Computed values

r2SCAN meta-GGA predicts that an O atom (bonded to 2 In and 2 Zn; 3.12 Å from the defect) at an O vacancy holding one H (charge +1; as H on metal; the missing O was bonded to 2 In and 1 Zn; nearest metals Zn at 2.0 Å, In at 2.1 Å, In at 2.5 Å, Zn at 2.8 Å and Zn at 3.2 Å) in non-crystalline In-Zn oxide of metal composition In:Zn = 1:5 (remark: not checked against measurements; a learned potential made the glass; without the cell's charged background, about 0.2 eV higher per unit of positive charge; with the core hole its sign may differ) has an initial-state O 1s core-level binding energy shift relative to the O average in the defect-free film of 0.71 eV and an initial-state oxygen 1s core-electron binding energy minus that of the same atom without the defect of 0.15 eV.

harmonic transition-state theory on optB88-vdW//rev-vdW-DF2 gives the reaction Ir(C2H4)2(Cp)* + H* → Ir(C2H4)2* + CpH* on Si-terminated IrSi(011) (axes b < a < c) (remark: the same calculation in rev-vdW-DF2 missed its lab check on barriers; the path may rise further; the barrier may be far too high, as the path may not begin at the reactant's lowest pose; only an estimate, as no saddle converged) a log10 of the forward rate constant in s⁻¹ at 200 °C, per site at unit coverages of -0.7, a log10 of the forward rate constant in s⁻¹ at 300 °C, per site at unit coverages of 2.1, a log10 of the forward rate constant in s⁻¹ at 400 °C, per site at unit coverages of 4.0 and a base-10 logarithm of the per-site reverse rate constant in s⁻¹ at 300 °C and unit coverages of -12.8.

binary-encounter-Bethe (BEB) theory on G0W0 levels//ωB97X-D3(BJ) predicts that gaseous Fe(CO)3(thf) (name: tricarbonyl(tetrahydrofuran)iron) (remark: not checked against measurements) has a rate coefficient for ionization by electron impact (Maxwell–Boltzmann distribution, k_BT_e = 2 eV) of 1.1e-15 m³/s, a rate coefficient for ionization by electron impact (Maxwell–Boltzmann distribution, k_BT_e = 3 eV) of 6e-15 m³/s, a rate coefficient for ionization by electron impact (Maxwell–Boltzmann distribution, k_BT_e = 5 eV) of 3.3e-14 m³/s and a rate coefficient for ionization by electron impact (Maxwell–Boltzmann distribution, k_BT_e = 10 eV) of 1.6e-13 m³/s.

DFT-LDA gives Gd-doped rutile TiO2 with 1 Gd replacing Ti and 1 interstitial H per 16 formula units (lowest in energy of the arrangements tried, relaxed to σij = 0, P1 space group, indexed on the ideal rutile cell with a ≤ b) (remark: not checked against measurements; the rutile cell can't hold a distortion that may lower it) a unit cell parameter a of 4.533 Å, a lattice parameter b of 4.626 Å, a c lattice parameter of 2.966 Å, a volume per f.u. of 31.09 Å^3 and a maximum deviation from 90° of the angles between lattice vectors of 0.8 °.

PBE0-D3(BJ) on r²SCAN+rVV10 geometries gives the reaction As-Se + HCl → As-Cl + H-Se of one molecule with one As-Se bond in amorphous As2Se3 (at one 2.43 Å bond picked for a low transition state and for a low product, with the attacked As bonded to 3 Se, and the leaving Se to 2 As at an angle of 88° to the bond) (remark: a learned potential made the glass) a calculated zone-center band gap of the bare supercell before adding the molecule of 2.62 eV, a calculated cell bandgap at the Γ point with the molecule adjacent, prior to reaction of 2.56 eV and a calculated product-state energy gap of the cell at the Gamma point of 2.60 eV.

PBEsol on HSE06 geometries gives N on O's site next to N on O's site in rutile GeO2 (P42/mnm) (charge -1, spin 1/2, about C1 symmetry, nucleus: Ge with 5 O at 1.87 to 1.93 Å and 1 N at 1.90 Å, 1.9 Å from the atom with the most spin) (remark: the isotropic part lacks core polarization) an isotropic ⁷³Ge hyperfine constant of 16.0 MHz and an anisotropic ⁷³Ge hyperfine coupling constant b (A∥ = a + 2b) of 0.29 MHz.

r2SCAN meta-GGA gives B on Ga's site next to Cu on Ga's site in zinc-blende GaAs (F-43m) (charge -1, Cs symmetry, local vibrational mode: the highest of 3) (remark: a nearby empty level may soften the modes too much) a harmonic vibrational frequency shift on substituting ¹⁰B for the defect's ¹¹B of 23.5 1/cm.

r²SCAN on HSE06 geometries gives B-site Ni (NiB) in BN (F-43m) (charge +1, spin 1, about Cs symmetry, nucleus: N with 3 B at 1.55 to 1.56 Å and 1 Ni at 1.77 Å, 1.77 Å from the atom with the most spin) a ¹⁴N NQCC of 2.53 MHz and an integrated spin magnetization in the atom's Voronoi volume of 0.005 electrons.

r2SCAN meta-GGA predicts that AlN (F-43m) (shear plane (111), shear direction [1-10], remaining stresses zero) has a strain normal to the shear plane at 1.4% shear strain of 0.0 %, a strain normal to the shear plane at 3.5% shear strain of 0.0 %, a strain normal to the shear plane at 7% shear strain of 0.0 %, a strain normal to the shear plane at 10.5% shear strain of -0.1 %, a strain normal to the shear plane at 14% shear strain of -0.2 % and a strain normal to the shear plane at 17.5% shear strain of -0.5 %.

r2SCAN meta-GGA gives an O atom (bonded to 1 Ga and 3 Zn; 3.06 Å from the defect) at interstitial H (charge -1; as H on metal; nearest metals Zn at 1.6 Å, Ga at 2.9 Å, Zn at 3.0 Å, Zn at 3.2 Å and Ga at 3.4 Å) in non-crystalline Ga-Zn oxide of metal composition Ga:Zn = 1:2 (remark: not checked against measurements; a learned potential made the glass; usually not the lowest form at this charge; without the cell's charged background, about 0.2 eV higher per unit of positive charge; with the core hole its sign may differ) an initial-state O 1s core-level binding energy shift relative to the O average in the defect-free film of -0.12 eV and an initial-state oxygen 1s core-electron binding energy minus that of the same atom without the defect of -0.31 eV.

HSE06 on r²SCAN+rVV10 geometries gives polar orthorhombic (Pca21) ZrO2 (film constrained in plane to the (101) net of the polar phase, biaxially strained by +2%, in its own energetically favored orientation) (remark: not checked against measurements) a calculated band gap of 5.48 eV.

RPBE predicts that Si2N2O (Cmc2_1) (sinoite-type structure with c < b < a, uniaxial tensile loading along [010], all other stress components relaxed to zero) has a true stress at 30% elongation of 45.5 GPa and a true stress at 32.5% elongation of 31.9 GPa.

r²SCAN ΔSCF on r²SCAN+rVV10 geometries gives an S atom (in C2H5S; bonded to C, and to 3 La of the surface) of reacted EtSH (split into C2H5S (on La) and H (on O)) on adsorbate-free hexagonal La2O3(0001) (coverage 0.83 × 10¹⁴ cm⁻²) (remark: not checked against measurements; other products may be lower) an initial-state part of the S 2p3/2 shift (relative to S bonded to H and C in gaseous EtSH) of -1.22 eV.

r2SCAN meta-GGA predicts that ZrO2:(La,Cl) in the polar Pca2₁ phase, 6.25% cation-site La and 3.12% anion-site Cl (zero stress, one Zr30La2O62Cl2 special quasirandom structure (SQS)) (remark: not checked against measurements) has an a lattice parameter of 5.352 Å, a lattice constant b of 5.140 Å and a c-axis lattice constant of 5.164 Å.

detailed balance with unit sticking on rev-vdW-DF2 gives Ru(acac)2(CO)2 adsorbed on Ru(10-15) (acac: acetylacetonate) (remark: this method missed its lab check on binding energies; some starts fell apart, so it may be short-lived) a desorption rate constant at 200 °C, log10(k/s⁻¹) of -17.3, a desorption rate constant at 300 °C, log10(k/s⁻¹) of -10.5 and a desorption rate constant at 400 °C, log10(k/s⁻¹) of -5.7.

r²SCAN+rVV10 predicts that the band of the bend of OH bonded to Hf (mixed with the torsion of OH bonded to Hf; one mode per cell) at the reacting site after the step O-HfBr3* + H2O → O-HfBr2(OH)* + HBr (earlier: HfBr4 binds at O-H and loses Br as HBr) on Q³ α-cristobalite SiO2(101) surface (4.9 SiOH nm⁻²) (cell area 1.6 nm²) (remark: not checked against measurements; the product may have lower forms; less sure, as it couples to atoms that were held) has an IIR per cell (E ⊥ surface) of 71 km/mol.

r2SCAN meta-GGA predicts that Re on In's site in zinc-blende InP (F-43m) (net spin 2 μB at charge +2 and 1 μB at charge +1) (remark: such values missed their lab check) has a reorganisation energy λ for q = +2, starting at the q = +1 equilibrium geometry of 0.09 eV, a Huang–Rhys factor in charge state +2, starting from the geometry of charge state +1 of 4.3, a ħΩ (charge +2, +2/+1 configuration coordinate) of 17 meV, a reorganisation energy λ for q = +1, starting at the q = +2 equilibrium geometry of 0.09 eV, a Huang–Rhys factor in charge state +1, starting from the geometry of charge state +2 of 4.4 and a ħΩ (charge +1, +2/+1 configuration coordinate) of 18 meV.

RPBE ΔSCF on r²SCAN+rVV10 geometries gives a Cl atom (bonded to Si and Co of the surface) of reacted MoOCl4 (split into Cl2MoO (on Co and Si), Cl (on Si) and Cl (on Co and Si)) on bare CoSi2(111), ending in a Si-Co-Si trilayer (coverage 0.91 per nm²) (remark: its lab check passed, but had no case like this; other products may be lower) a BE(Cl 2p3/2) relative to the Fermi edge with single-line experimental calibration of 198.86 eV.

LC-ωPBE-D3(BJ)/SMD//B3LYP-D4 gives the aqueous cleavage of the Ge-O bond of GeH(GeH3)2-OH (a cluster model of germanium) by acid hydrolysis with H3O⁺ (3 extra explicit H2O, [etchant] = 1 M, associative pathway) (remark: this method missed its lab check; the change with temperature is unreliable; rough, as its top isn't a saddle) a decadic logarithm of the Eyring–Polanyi rate per bond in s⁻¹ at 80 °C with etchant at 1 mol dm⁻³ of 7.4 and a decadic logarithm of the Eyring–Polanyi rate per bond in s⁻¹ at 160 °C with etchant at 1 mol dm⁻³ of 6.8.

rev-vdW-DF2 predicts that H2* → 2 H* on Cp-precovered Mo(321) (2.4 Cp/nm²) (surface cell area 1.67 nm²) (remark: this method missed its lab check on clean surfaces' barriers; the layer has a lower arrangement that the search missed; the clean surface's cell may differ in width) has a change in transition-state energy from the clean surface, with both energies relative to the gas of 0.06 eV.

RPBE gives interphase-boundary diffusion of Al along coincidence-matched Mo(110)/β-Si3N4(0001) (15:2 supercell match, relative rotation 19.5°, with the strain (3.6% and 1.5%) applied to Si3N4) (remark: the same calculation in r2SCAN missed its lab check; an idealized interface) a segregation energy relative to the most stable site in bulk Mo (negative = favourable) of -0.34 eV.

r²SCAN-D4/SMD//B3LYP-D4 gives the aqueous cleavage of the Al-N bond of Al(OH)2(H2O)-NHAl(OH)2(H2O) (a cluster model of AlN) by H2SO4 (3 further explicit waters, etchant at 1 mol/L, its parts already together, a path on which the metal first binds the new group) (remark: this method missed its lab check; includes the metal's uptake of water; the metal may hold too few waters; forms with a further bridge, which can be much lower, were left out) a Gibbs free energy of the reactant complex relative to the separated reactants at 25 °C of -78.7 kJ/mol, a Gibbs energy of activation Δ‡G for TS1 measured from the isolated reactants (formation of the Al-O bond, 25 °C) of -34.6 kJ/mol, a Gibbs free energy of TS2 (Al–N bond cleavage with H transfer) relative to the separated reactants at 25 °C of -30.7 kJ/mol and a free energy of the product complex with respect to the isolated reactants at 25 °C of -131.0 kJ/mol.

HSE06 hybrid DFT predicts that Hf-site Ta neighboring Hf-site Al (TaHf–AlHf) in o-HfO2 (Pca2_1) (charge -1, spin 1/2, about C1 symmetry, nucleus: O with 1 Al at 2.04 Å, 2 Hf at 2.15 to 2.28 Å and 1 Ta at 2.26 Å, 2.26 Å from the atom with the most spin) (remark: the electron may be partly the host's own) has an isotropic hyperfine interaction with the oxygen-17 nucleus of -0.51 MHz, a ¹⁷O anisotropic hfi parameter (A∥ − a)/2 of -4.05 MHz, a ¹⁷O quadrupole coupling constant of -1.34 MHz, an EFG asymmetry parameter η of 0.29, an integrated spin magnetization in the atom's Voronoi volume of 0.036 electrons and a p-orbital spin population in the atom's PAW sphere of 0.010 electrons.

binary-encounter-Bethe (BEB) theory on G0W0 levels//ωB97X-D3(BJ) predicts that gaseous HfH3 (name: hafnium trihydride) (remark: not checked against measurements) has a σ_max (total electron-impact ionization) of 7.15 Å² and an electron energy at which the ionization cross section peaks of 55 eV.

TASK on r²SCAN geometries predicts that ZnSe:P (F-43m, N_P = 6.9×10²⁰ cm⁻³, 3.12% of Se sites) (periodically doped with neutral impurities, r2SCAN cell parameters from before doping, excluding SOC) (remark: the same calculation in HSE06 missed its lab check) has an increase in the optical gap ΔEg,opt (undoped host, rigid bands, equal hole density) of 0.273 eV, an optical hole mass with EF shifted rigidly in the undoped host bands to give the same hole count of 0.694 m_e and a rigid-band unscreened plasma energy of the pristine host at equal hole density of 1.17 eV.

HISS gives an interstitial Cl atom neighboring a substitutional Sn impurity (Cl_i–Sn_Si) in Si (total magnetization (μB): 0 for q = +1, 1 for q = 0) (remark: the pair isn't bound at some charges; from an extrapolated curve; such values missed their lab check) a reorganisation energy λ for q = 0, starting at the q = +1 equilibrium geometry of 0.14 eV.

HSE06 hybrid DFT gives an O atom (bonded to 1 Si at 1.62 Å and 1 Hf at 2.02 Å with an angle of 149°; 2.5 Å from the defect's centre; 1.3 Å into the amorphous SiO2 from the interface) at an O vacancy with added 2 H (charge +2; 0.9 Å into the monoclinic HfO2 from the interface) in a stack of monoclinic-phase (001) HfO2 on top of a-SiO2 (remark: one small model of the interface) an O IAO charge (ground state) of -0.87 e.

B3LYP-D4/C-PCM predicts that the first transition state in the aqueous cleavage of the Ge-O bond of Ge(OH)3-OSiH3 (a cluster model of SiGe's oxide) by water (1 further explicit water, in pure water, associative path; at this point: Ge-O forms) has a length of the Ge–O bond to the leaving group of 1.780 Å, an imaginary frequency magnitude of 65 1/cm, an interatomic distance r(Ge-O) for the developing bond of 2.705 Å and a ∠(forming bond, bond to LG) of 175 °.

r²SCAN+rVV10 predicts that the band of the antisymmetric Ga-N stretch of N bonded to three Ga and Hf (mixed with the motion of the slab's own bonds; Ga-N stretch of N bonded to three Ga and Hf; the 2nd highest in wavenumber of 3 such; 2 modes per cell) at the reacting site after the step HfCl4 → HfCl3* + Cl* on bare GaN(10-10) (1.0 nm² cell) (remark: not checked against measurements; the product may have lower forms) has an IIR per cell (E ⊥ surface) of 5.8 km/mol.

HISS gives an N vacancy near the interface of Si3N4 deposited on the polar faces of Al0.25Ga0.75N (amorphous Si3N4 on Al0.25Ga0.75N(0001) (metal polarity), interface 1, 5.5 Å into the Si3N4, Si coordination 3) (remark: one site in one model; the defect moves or rebonds away from this site; the same calculation in HSE06 missed its lab check) an effective correlation energy U for defect charge q = 0 of -1.45 eV.

r2SCAN meta-GGA gives a Zn atom (bonded to 4 O; 3.56 Å from the defect) at an O vacancy holding one H (charge +1; as H on metal; the missing O was bonded to 2 In and 1 Ga; nearest metals In at 2.1 Å, In at 2.3 Å, Ga at 2.7 Å, Zn at 3.0 Å and Ga at 3.2 Å) in amorphous mixed oxide of indium, gallium and zinc in the atomic proportions 2:1:3 (remark: not checked against measurements; a learned potential made the glass; includes a lasting rearrangement of the glass; without the cell's charged background, about 0.2 eV higher per unit of positive charge; with the core hole its sign may differ) an initial-state Zn 1s core-level binding energy shift relative to the Zn average in the defect-free film of -0.09 eV and an initial-state zinc 1s core-electron binding energy minus that of the same atom without the defect of -0.04 eV.

LAK on r²SCAN+rVV10 geometries gives osmium-doped 2H-WSe2 (P63/mmc) at a doping level of 6.7×10²⁰ atoms/cm³ (4.17% W-site substitution) (bulk layered, fixed cell of the undoped crystal (r2SCAN+rVV10), periodic neutral dopants, C2v site, SOC excluded) (remark: not checked against measurements) a ΔEV on doping (host-core aligned) of -0.094 eV, a band-unfolding weight of the VBM state of 85 %, an Os-projected weight of the valence-band edge of 4.7 %, a host-core-aligned shift of the conduction band minimum (CBM) with doping of -0.061 eV, a spectral weight retained by the conduction band edge of 84 % and a percentage contribution of osmium to the conduction band minimum (CBM) of 7.6 %.